DFT-PBEsol run on (010) Ni₂Si surface (Pnma, #62), thickness t = 7.4 Å finished: density of states within about 0.2 eV of the Fermi energy = 0.569 states/eV per atom
PBE+D3(BJ) run on PdTa2S4Se2 (Cm) finished: ΔEf = -0.85 eV per atom
revPBE run on (0001) hexagonal close-packed Rh surface, thickness t = 4.4 Å finished: surface formation energy = 1.91 J m-2
DFT-PBE run on CrN (I4/mmm), neutral Cr vacancy, 32-atom cell finished: net spin magnetisation per cell = 2.409 μ_B, largest local spin magnetic moment μ_spin = 1.949 μ_B
DFT-r2SCAN run on AlTlPAs (R3m, #160), substitutional Cd on the Tl site (next to 1 As and 3 P), substituted fraction x = 1/8 (remark: doubtful) finished: net spin magnetisation per cell = 0.378 μ_B, largest local spin magnetic moment μ_spin = 0.037 μ_B
DFT (LDA) run on MoSTe (R3m, #160), 2D form, 2 ML (remark: doubtful: the gap is so narrow that the bands may be crossed or inverted) finished: computed lowest direct band-gap energy E_dir = 0.453 eV
DFT-PBE run on InGa2Al3N6 (Cm), neutral Ga vacancy (site 1 of 2), 36-atom cell finished: net spin magnetisation per cell = 3.001 μ_B, largest local spin magnetic moment μ_spin = 0.430 μ_B
DFT-PBE run on (0001) ordered Hf₀.₂₅Zr₀.₇₅ surface (P6₃/mmc, #194), thickness t = 5.1 Å finished: computed bandgap = 0.00 eV
DFT (LDA) run on (100) ordered FeSe₀.₅Te₀.₅ surface (Pmmn, #59), thickness t = 7.8 Å finished: magnetic moment = 0.49 Bohr magnetons per atom
rev-vdW-DF2 run on NbMoSe₄ (P6̄m2, #187), neutral Mo on the Nb site, cell size N_atoms = 24 finished: density of states within about 0.4 eV of the Fermi energy = 0.328 states/eV per atom
PW91 run on (110) ZrSi2-type HfSi₂ surface, thickness t = 14.3 Å finished: electron work function = 2.97 eV; vs measured: HfSi2 (Cmcm): work function 4.51 eV (298 K)
DFT-r2SCAN run on IrLaGe₃ (I4mm, #107), substitutional In on the Ge site (5-fold site), substituted fraction x = 1/15 finished: lattice parameter a = 4.474 Å, cell length c = 10.14 Å, mean nearest-neighbor distance dNN of the dopant site = 2.591 Å, atomic volume change ΔΩ/Ω0 = 1.538 %
r2SCAN+D3(BJ) run on WZrHf₂O₈ (P4̄m2, #115) finished: volume = 10.7 Å^3/atom
DFT-r2SCAN run on ordered Sn₀.₂₅Si₀.₂₅Ge₀.₅ (P4̄m2, #115), neutral Ge on the Sn site, cell size N_atoms = 32 finished: mean radial shift ⟨Δr⟩ of the defect's first neighbours (negative if inward) = -0.131 Å, largest displacement of a host atom = 0.131 Å
DFT-PBEsol run on (010) NbTi₂Zr₂N₅ surface (Immm, #71), thickness t = 8.8 Å finished: mean distance to the closest neighbouring atom = 2.130 Å, film thickness measured between the outermost atomic centers = 6.807 Å, minimum nearest-neighbour distance = 2.050 Å
DFT-PBEsol run on Nb₃HfC₄ (R3̄m, #166), neutral C interstitial, cell size N_atoms = 32 finished: largest displacement of a host atom = 0.344 Å
DFT-r2SCAN run on (110) CrSi₂ surface (I4/mmm, #139), thickness t = 6.5 Å (remark: doubtful) finished: density of states within about 0.2 eV of the Fermi energy = 0.846 states/eV per atom
rev-vdW-DF2 run on ScAuGe (P63mc), neutral Sc vacancy, 36-atom cell, from the pure elements (remark: doubtful: it includes the strain energy of another functional's geometry) finished: E_f = 2.45 eV
DFT-PBEsol run on Al₃TiO₆ (R3, #146) finished: volume = 9.1 Å^3/atom
DFT-r2SCAN run on Al₄Ni₃Pt (P4/mmm, #123), neutral Pt on the Al site (13-fold site), relative to the pure elements, supercell of 32 atoms finished: E_f = 0.91 eV
DFT (LDA) run on (110) Heusler GaPd₂Li surface (Fm3̄m, #225), thickness t = 4.2 Å finished: density of states within about 0.2 eV of the Fermi energy = 0.363 states/eV per atom
DFT-PBE run on (010) PtCoGeSi surface (Pmc2₁, #26), thickness t = 12.1 Å finished: electron work function = 4.62 eV
DFT-PBEsol run on TaS₂ (R3̄m, #166), 2D form, 2 ML finished: computed bandgap = 0.00 eV
PET-OMat-S (machine-learned potential) run on Cs2IrCl6 (Fm-3m), (111) surface, 11.7 Å film finished: surface formation energy = 0.05 J m-2
DFT-PBE run on CdMg₂PAs (P3m1, #156), substitutional In on the Cd site, substituted fraction x = 1/6 finished: lattice parameter a = 4.262 Å, cell length c = 6.830 Å, mean dopant-site bond length (CN = 4) = 2.692 Å, atomic volume change ΔΩ/Ω0 = 1.124 %
DFT (LDA) run on ordered In₀.₇₅Al₀.₂₅N (P3m1, #156) finished: volume = 14.0 Å^3/atom
PBE+D3(BJ) run on (110) Li₃As surface (Fm3̄m, #225), thickness t = 6.5 Å finished: electron affinity = 3.45 eV
DFT-PBE run on (112̄0) Hg₂PBr surface (R3m, #160), thickness t = 8.6 Å (remark: doubtful: it includes the strain energy of another functional's geometry) finished: surface formation energy = 0.02 J m-2
DFT-PBEsol run on Os₂CsO₆ (Fd3̄m, #227) finished: lattice parameter a = 10.17 Å; vs measured: a = 10.149 Å (β-pyrochlore)
rSCAN run on (112̄0) SnGe₂SeTe₂ surface (P3m1, #156), thickness t = 4.2 Å finished: ionisation energy = 4.99 eV
DFT-PBEsol run on (112̄0) PtSeTe surface (P3m1, #156), thickness t = 9.8 Å finished: density of states within about 0.2 eV of the Fermi energy = 0.287 states/eV per atom
DFT-PBEsol run on PbHfO3 (P4mm) finished: lattice parameter a = 4.097 Å, cell length c = 4.172 Å, theoretical density = 10.28 g/cm^3, mean distance to the closest neighbouring atom = 2.134 Å, mean Hf–neighbor distance (6 nearest neighbors) = 2.071 Å